{"formula": "monoclinic Ga2O3", "case": "C_O-H_i pair, charge -1, on the O site with 3 Ga at 1.84 to 1.94 Å, atom: O with 4 Ga at 1.83 to 2.19 Å, 2.8 Å from the defect", "xc": "HSE06 ΔSCF on r²SCAN geometries", "remark": "such values missed their lab check", "oxygen 1s core-electron binding energy minus its value at the same site in the defect-free lattice [eV]": -0.93, "O 1s XPS chemical shift vs. the mean of all oxygen sites in the defect-free crystal [eV]": -0.83}
{"formula": "monoclinic scandium aluminum nitride (ScAl7N8)", "sg": "Cm, No. 8", "case": "Fe_Al, ordered alloy, Wyckoff position 2a, coordinated by 4 N at an average distance of 1.91 Å", "xc": "DD-RSH-CAM", "remark": "less sure for a partly filled d or f shell; a charge may not be stable; this method missed its lab check", "transition level ε(+/2+) measured from the VBM [eV]": 0.13, "transition level ε(+/2+) measured down from the CBM [eV]": 5.88}
{"formula": "Si", "sg": "Fd-3m, No. 227", "case": "ordered alloy with germanium at a site fraction x = 1/8 on the silicon sublattice, Si7Ge (P-43m), uncharged cell, stretched in the [111] direction with all other strains free to relax", "xc": "PBEsol", "remark": "not checked against measurements; earlier instabilities weren't tested", "theoretical tensile strength, taken at the first true-stress peak [GPa]": 19.5, "nominal tensile strain at the stress maximum [%]": 18.7, "Δσ_ideal/σ_ideal(pure host) [%]": -3.4}
{"formula": "clean Ru(0001) compared with amorphous HfO2 with an OH density of 6.7 nm⁻²", "case": "initial uptake of tetrakis(dimethylamido)hafnium after the inhibitor hexamethyldisilazane (100 Pa; a layer with a one-molecule gap in each cell wherever it stays), p_precursor = 10 Pa", "xc": "transition-state theory on r²SCAN+rVV10 (no better than guessing on published processes)", "remark": "this method missed its lab check on sticking probabilities; first steps on ideal surfaces, not a film's selectivity; one patch of a glass that a learned potential made; this approach missed its lab check on selectivity", "log10[uptake rate on Ru(0001) / uptake rate on HfO2] at 150 °C": 0.0, "log10[uptake rate on Ru(0001) / uptake rate on HfO2] at 250 °C": 0.0, "log10[uptake rate on Ru(0001) / uptake rate on HfO2] at 350 °C": 0.0}
{"formula": "gaseous Cu(hfac)2(NH2Me)", "case": "hfac: hexafluoroacetylacetonato", "xc": "PBE0-D3(BJ)", "dipole moment [D]": 5.35, "energy of the highest occupied molecular orbital [eV]": -7.50, "calculated E_gap (HOMO-LUMO) [eV]": 4.55, "zero-point correction [kJ mol⁻¹]": 533.1, "S°(298 K) [J/(mol K)]": 808, "strongest infrared absorption peak, harmonic wavenumber [cm⁻¹]": 1281}
{"formula": "reaction RuCl2(CO)3* + O* → RuCl2(CO)2* + CO2* on the Ru(0001) surface", "xc": "rev-vdW-DF2", "remark": "the saddle is only one stage's, and another may be higher; DFT didn't follow the whole path; further bonds break past the saddle", "dTS(Ru-C), breaking bond [Å]": 2.45, "length of the forming C-O bond in the transition state [Å]": 1.33, "absolute value of the transition-state imaginary frequency, frozen slab [cm⁻¹]": 105, "net adsorbate charge at the transition state from Bader analysis [e]": -1.66, "ZPVE correction to the forward barrier height [eV]": 0.00}
{"formula": "amorphous Al2O3 with 7.2 OH/nm²", "case": "reaction O-H* + Mo(NMe2)4 → O-Mo(NMe2)3* + HNMe2 (Mo(NMe2)4 = tetrakis(dimethylamido)molybdenum) at a full inhibitor layer of aniline (bound by aniline + OH* → C6H6N* + H2O; 4.5 per nm²), lateral cell area 1.11 nm², under 10 Pa of gas", "xc": "transition-state theory on optB88-vdW//r²SCAN+rVV10", "remark": "not checked against measurements; from a constrained structure, not a true saddle; its electronic state is in doubt; one patch of a glass that a learned potential made; other bonds change too; the slab has a lower form; with estimated vibrations", "log10 of the surface reaction rate constant relative to the adsorbed state, k in s⁻¹, T = 250 °C": -99.9}
{"formula": "amorphous SiO2 with 4.1 OH groups/nm²", "case": "C atom (in C12H33HfN4; bonded to 3 H and C; C-C 1.52 Å) of reacted Hf(NEtMe)4 (turned into C12H33HfN4 (with H from the slab, on O)), surface coverage 0.69 nm⁻²", "xc": "HSE06 ΔSCF on r²SCAN+rVV10 geometries", "remark": "its lab check passed, but had no case like this; one small patch, and a learned potential made the glass; the surface is metastable, as it has a lower form; other products may be lower", "C 1s binding energy (referenced to the vacuum level of the adsorbate-free surface, calibrated to one measured line) [eV]": 290.16}
{"formula": "β-Si3N4(0001) with 6.0 F and 6.0 NH per nm²", "case": "F atom (bonded to Si of the surface) of reacted F2 (split into F (on N) and F (on Si)), surface coverage 0.67 nm⁻²", "xc": "r²SCAN+rVV10", "remark": "other products may be lower", "fluorine–silicon bond distance to the surface [Å]": 1.59, "height relative to the topmost heavy atom of the surface before adsorption [Å]": 1.1}
{"formula": "NO⁺ formation from gas-phase NOI (e⁻ + NOI → NO⁺ + I + 2e⁻)", "xc": "PBE0-D3(BJ)//ωB97X-D3(BJ)", "remark": "not checked against measurements", "thermodynamic threshold (T = 0 K) [eV]": 10.31}
{"formula": "wz-Ga0.75Sc0.25N with a cation-site Gd concentration of 12.5%", "case": "unstressed, disorder represented by a single Ga30Sc12Gd6N48 quasirandom cell", "xc": "HSE06", "remark": "not checked against measurements", "ε11^S (static, ⊥ c)": 10.89, "c-axis static dielectric constant, strain-clamped": 14.53}
{"formula": "SiClOCH(CH2N(CH3)2)(CH3)* → SiOCH(CH2N(CH3)2)(CH3)* + Cl* on the Ni/Si-terminated NiSi(111) surface", "xc": "rev-vdW-DF2", "remark": "this method missed its lab check", "reaction barrier measured from the adsorbed reactant [eV]": 0.46}